DFT results

Compound, Functional, Remark, Result
SrF₂(110) (Fm3̄m) on PbTiO₃(100) (P4mm), r2SCAN+rVV10 with HSE06 band edges, -, valence band offset of SrF₂ with respect to PbTiO₃ -3.26 eV; conduction band offset of SrF₂ with respect to PbTiO₃ 2.95 eV
LiF(100) (Fm3̄m) on NaErS₂(101̄4) (R3̄m), r2SCAN+rVV10 with HSE06 band edges, 4f levels left out, valence band offset of LiF with respect to NaErS₂ -4.91 eV; conduction band offset of LiF with respect to NaErS₂ 3.80 eV
F-43m GaAs(110) on Pnma CsPbBr3(010), r2SCAN+rVV10 with HSE06 band edges, -, valence band offset of GaAs with respect to CsPbBr₃ 0.786 eV; conduction band offset of GaAs with respect to CsPbBr₃ 0.425 eV
SrO(100) (Fm3̄m) on NiBr₂(0001) (R3̄m), r2SCAN+rVV10 with HSE06 band edges, -, valence band offset of SrO with respect to NiBr₂ 1.17 eV; conduction band offset of SrO with respect to NiBr₂ 2.66 eV
"I-42d AgInTe2(110) on Fm-3m PbTe(110), fit 2", r2SCAN+rVV10 with HSE06 band edges, -, valence band offset of AgInTe₂ with respect to PbTe -0.0998 eV; conduction band offset of AgInTe₂ with respect to PbTe 0.312 eV
"Fm-3m RbCl(100) on P-4m2 InGaSb2(100) [zincblende (110)], fit 3", r2SCAN+rVV10 with HSE06 band edges, -, valence band offset of RbCl with respect to InGaSb₂ -3.67 eV; conduction band offset of RbCl with respect to InGaSb₂ 2.51 eV
"Si(100) (Fd3̄m) on SrNb₂O₆(010) (P2₁/c), lattice match 2", r2SCAN+rVV10 with HSE06 band edges, -, valence band offset of Si with respect to SrNb₂O₆ 3.39 eV; conduction band offset of Si with respect to SrNb₂O₆ -0.00516 eV
NaBr(100) (Fm3̄m) on AgIn₅Se₈(001) (P4̄2m), r2SCAN+rVV10 with HSE06 band edges, -, valence band offset of NaBr with respect to AgIn₅Se₈ -1.03 eV; conduction band offset of NaBr with respect to AgIn₅Se₈ 3.12 eV
Li₂S(110) (Fm3̄m) on BaTi₂O₅(101̄) (C2), r2SCAN+rVV10 with HSE06 band edges, -, valence band offset of Li₂S with respect to BaTi₂O₅ 1.39 eV; conduction band offset of Li₂S with respect to BaTi₂O₅ 2.14 eV
"Fm-3m CaS(100) on R-3m RbLuS2(10-11), fit 2", r2SCAN+rVV10 with HSE06 band edges, -, valence band offset of CaS with respect to RbLuS₂ 0.584 eV; conduction band offset of CaS with respect to RbLuS₂ 0.746 eV
P-3m1 MgBr2(0001) on R-3m Sb2Te2Se(0001), r2SCAN+rVV10 with HSE06 band edges, -, valence band offset of MgBr₂ with respect to Sb₂Te₂Se -3.13 eV; conduction band offset of MgBr₂ with respect to Sb₂Te₂Se 2.12 eV
MgO(100) (Fm3̄m) on InSe(0001) (P6₃/mmc), r2SCAN+rVV10 with HSE06 band edges, -, valence band offset of MgO with respect to InSe -0.509 eV; conduction band offset of MgO with respect to InSe 5.06 eV
"CaSnO₃(001) (Pnma) on CuGaSe₂(110) (I4̄2d), lattice match 2", r2SCAN+rVV10 with HSE06 band edges, -, valence band offset of CaSnO₃ with respect to CuGaSe₂ -2.94 eV; conduction band offset of CaSnO₃ with respect to CuGaSe₂ -0.100 eV
Fm-3m Ar(110) on P42/mnm MgF2(110), r2SCAN+rVV10 with HSE06 band edges, -, valence band offset of Ar with respect to MgF₂ 0.389 eV; conduction band offset of Ar with respect to MgF₂ 1.17 eV
"TeO₂(101) (P4₁2₁2) on MgSb₂O₆(001) (P4₂/mnm), lattice match 3", r2SCAN+rVV10 with HSE06 band edges, -, valence band offset of TeO₂ with respect to MgSb₂O₆ 0.0800 eV; conduction band offset of TeO₂ with respect to MgSb₂O₆ 0.933 eV
P63/mmc BN(0001) on P63mc MgTe(10-10), r2SCAN+rVV10 with HSE06 band edges, -, valence band offset of BN with respect to MgTe -1.27 eV; conduction band offset of BN with respect to MgTe 1.13 eV
Fm-3m Li2O(111) on F-43m CdTe(111)B, r2SCAN+rVV10 with HSE06 band edges, -, valence band offset of Li₂O with respect to CdTe -0.261 eV; conduction band offset of Li₂O with respect to CdTe 5.11 eV
"CaF₂(110) (Fm3̄m) on CaTiO₃(100) (Pnma), lattice match 2", r2SCAN+rVV10 with HSE06 band edges, -, valence band offset of CaF₂ with respect to CaTiO₃ -1.94 eV; conduction band offset of CaF₂ with respect to CaTiO₃ 3.63 eV
ZnS(110) (F4̄3m) on Ca₃SnO(110) (Pm3̄m), r2SCAN+rVV10 with HSE06 band edges, -, valence band offset of ZnS with respect to Ca₃SnO -2.34 eV; conduction band offset of ZnS with respect to Ca₃SnO 0.820 eV
NaCl(100) (Fm3̄m) on CuScO₂(112̄0) (P6₃/mmc), r2SCAN+rVV10 with HSE06 band edges, -, valence band offset of NaCl with respect to CuScO₂ -2.52 eV; conduction band offset of NaCl with respect to CuScO₂ 0.510 eV
SiO₂(101) (P4₁2₁2) on AgGaS₂(110) (I4̄2d), r2SCAN+rVV10 with HSE06 band edges, -, valence band offset of SiO₂ with respect to AgGaS₂ -2.86 eV; conduction band offset of SiO₂ with respect to AgGaS₂ 2.42 eV
R-3m CdCl2(0001) on P63/mmc K3P(10-10), r2SCAN+rVV10 with HSE06 band edges, -, valence band offset of CdCl₂ with respect to K₃P -4.39 eV; conduction band offset of CdCl₂ with respect to K₃P -0.398 eV
InSe(0001) (P6₃/mmc) on CdCl₂(0001) (R3̄m), r2SCAN+rVV10 with HSE06 band edges, -, valence band offset of InSe with respect to CdCl₂ 3.21 eV; conduction band offset of InSe with respect to CdCl₂ -0.534 eV
BAs(110) (F4̄3m) on SiC₂N₄(110) (Pn3̄m), r2SCAN+rVV10 with HSE06 band edges, -, valence band offset of BAs with respect to SiC₂N₄ 2.15 eV; conduction band offset of BAs with respect to SiC₂N₄ -1.66 eV